DFT results

We ran r2SCAN-D4/SMD//B3LYP-D4 on aqueous-phase scission of the tungsten–oxygen bond in WO2(OH)-OWO2OH (a molecular model for WO3) by H2SO4 (3 further explicit waters, etchant at 1 mol/L, its parts already together, a path on which the metal first binds the new group) (remark: this method missed its lab check; a lower path may exist; the metal has fewer neighbors than in many solids, so may react far more easily than its film; the metal may hold too few waters; ωB97M-V's barriers on metals are below measured ones; forms with a further bridge, which can be much lower, were left out) and found that its Gibbs energy barrier at 25 °C (largest rise from the reactants or any minimum reached first) is 42.6 kJ/mol and its log10 of the Eyring rate per bond in s⁻¹ (25 °C, 1 mol/L of preassociated etchant) is 5.3.